DFT results

A neutral gallium antisite on the tin site in Ga₅AlSn [P4/mmm] (28-atom supercell, referenced to the pure elements) was studied in vdW-DF2 (remark: doubtful: it includes the strain energy of another functional's geometry), where its formation energy equals -0.67 eV.
The (100) surface of TaVWSi6 [Fmm2] (9.1 Å film) was studied in r²SCAN, where its specific surface energy equals 2.22 J/m².
Within HSE06, the (0 0 1) surface of YAgSe₂ [P2₁2₁2₁] (d_slab = 13.6 Å) is found to have a mean distance to the closest neighbouring atom of 2.657 angstrom, a film thickness (nucleus to nucleus) of 13.36 angstrom and a shortest interatomic distance of 2.522 angstrom.
ordered Ba₀.₇₅Sr₀.₂₅O [Cmmm] was studied in GGA-PBEsol, where its atomic volume equals 19.7 Å³/atom.
AgNi₄Sn [F4̄3m] was studied in GAM, where its E_f equals -0.05 eV per atom.
Y₂Rh₃Si [R3̄m] was studied in mBEEF, where its density of states within about 0.4 eV of the Fermi energy equals 0.491 states/eV per atom.
Within MS-PBEl, a neutral indium vacancy in Hf₃Ti₂In₃ [P6₃/mcm] (32-atom supercell, referenced to the pure elements) (remark: doubtful: it includes the strain energy of another functional's geometry) is found to have a formation energy of 3.08 eV.
Within GGA-PBEsol, Zn substituting for Al (next to 5 As and 1 P) in GaAl6P3As4 [C2/m] (1 in 18) is found to have an energy of substitution of 0.69 eV.
Y₂Au₂Hg₃ [C2/m] was studied in HSE12, where its computed E_gap equals 0.00 eV.
Within GAM, TaMo₃Rh₂Co₂ [Fmm2] is found to have an atomic volume of 14.2 Å³/atom.
Ba3Mg4Zn4 [I-42m] was studied in GGA-PBEsol, where its density of states within about 0.4 eV of the Fermi energy equals 0.822 states/eV per atom.
The (1 0 0) surface of Ag₂In [Pnma] (d_slab = 11.9 Å) was studied in optPBE-vdW (remark: doubtful: it includes the strain energy of another functional's geometry), where its specific surface energy equals 0.73 J/m².
ilmenite-type zinc metasilicate [R3̄] was studied in MVS, where its computed widest DOS gap near the Fermi level E_F equals 5.016 eV and its computed energy gap between occupied and unoccupied states equals 5.016 eV.
ScRuPtSn [I-4m2] was studied in r²SCAN+SOC, where its E_f equals -0.75 eV per atom.
Within HSE06, a tungsten atom occupying a tin lattice site in fluorite-type PtSn₂ (1 out of 16) is found to have a density of states within about 0.4 eV of the Fermi energy of 0.339 states/eV per atom.
Within HSE06, a neutral boron vacancy in TaFeB₄ [P6/mmm] (24-atom supercell, referenced to the pure elements) (remark: doubtful: it includes the strain energy of another functional's geometry) is found to have a formation energy of 0.68 eV.
A neutral sulfur vacancy (site 1 of 4) in Cd₅ZnS₄Te₂ [P3m1] (36-atom supercell) was studied in r²SCAN, where its mean outward relaxation of the nearest neighbours around the defect equals -0.353 angstrom and its max. displacement of host atoms equals 0.767 angstrom.
Within r²SCAN, a neutral carbon interstitial in hafnium indium carbide MAX phase [P6₃/mmc] (32-atom supercell) is found to have a max. displacement of host atoms of 0.207 angstrom.
Within r²SCAN+D3(BJ)-ATM, a neutral strontium vacancy (8-fold site) in Sr₂AlGeAs [P1̄] (30-atom supercell, referenced to the pure elements) (remark: doubtful: it includes the strain energy of another functional's geometry) is found to have a formation energy of 3.90 eV.
The (10-10) surface of Y2IrGa3 [P63/mmc] (9.4 Å film) was studied in r²SCAN, where its vacuum work function equals 3.10 eV.
Within GGA-PBEsol, the (0 0 1) surface of CoNi₂Sn₄ [C2/m] (d_slab = 10.0 Å) is found to have a density of states within about 0.2 eV of the Fermi energy of 0.583 states/eV per atom.
Within SOGGA, the (1 0 0) surface of Ra₂MgF₆ [I4/mmm] (d_slab = 8.2 Å) (remark: doubtful: it includes the strain energy of another functional's geometry) is found to have a specific surface energy of 0.47 J/m².
A bismuth atom occupying a tellurium lattice site in Pt₃TeSSe₄ [P3m1] (1 out of 4) was studied in r²SCAN+rVV10, where its density of states within about 0.4 eV of the Fermi energy equals 0.218 states/eV per atom.
The (1 0 0) surface of MgMnSi [P4/nmm] (d_slab = 7.6 Å) was studied in BEEF-vdW, where its vacuum work function equals 4.46 eV.